First-principles data

HSE06-D3(BJ) predicts that the band of the O-H stretch of weakly hydrogen-bonded OH bonded to Hf and Si (one mode per cell) at the reacting site after the step O-HfBr3* + H2S → O-HfBr2(SH)* + HBr (earlier: HfBr4 binds at O-H and loses Br as HBr) on α-cristobalite SiO2(101) with 4.9 single silanols per nm² (1.6 nm² cell) (remark: the product may have lower forms) has an average length of the stretching bonds of 0.969 Å.